Calculated properties

crystal & case & functional & remark & result \\
\hline
perovskite (SrTiO$_3$)_8 containing 1 substitutional Hf at Ti positions & stress-free, space group R3, pseudocubic axes a ≤ b ≤ c & PBEsol on r2SCAN+rVV10 geometries & not checked against measurements & mean Born effective charge Z*$_{aa}$ of Sr 2.54 e; average Born dynamical charge of Sr along b 2.54 e; average dynamical effective charge of strontium in the c direction 2.54 e; mean Born effective charge Z*$_{aa}$ of Ti 6.69 e; average Born dynamical charge of Ti along b 6.69 e; average dynamical effective charge of titanium in the c direction 6.69 e \\
SrZrO$_3$ with the perovskite structure & (001) film at -3% biaxial strain, space group P21/m, pseudocubic axes a ≤ b & PBEsol on r2SCAN+rVV10 geometries & not checked against measurements & mean Born effective charge Z*$_{aa}$ of Sr 2.41 e; average Born dynamical charge of Sr along b 2.45 e; average dynamical effective charge of strontium in the c direction 2.63 e; mean Born effective charge Z*$_{aa}$ of Zr 6.04 e; average Born dynamical charge of Zr along b 6.01 e; average dynamical effective charge of zirconium in the c direction 5.70 e \\
perovskite SrTiO3 with 2 Nb for Ti and 1 Sr vacancy in 4 formula units & lowest arrangement found, stress-free, space group C2, pseudocubic axes a ≤ b ≤ c & PBEsol on r2SCAN+rVV10 geometries & not checked against measurements & mean Born effective charge Z*$_{aa}$ of Sr 2.48 e; average Born dynamical charge of Sr along b 2.49 e; average dynamical effective charge of strontium in the c direction 2.55 e; mean Born effective charge Z*$_{aa}$ of Ti 7.50 e; average Born dynamical charge of Ti along b 7.37 e; average dynamical effective charge of titanium in the c direction 7.00 e \\